First-principles data

When monoclinic Na₂(N₃)F (C2/m, #12) is calculated with r²SCAN, the volume is 13.0 Å³/atom. When orthorhombic Cr₃CAs (Cmcm, #63) (NM calculation) is calculated with r²SCAN, the volume is 11.1 Å³/atom.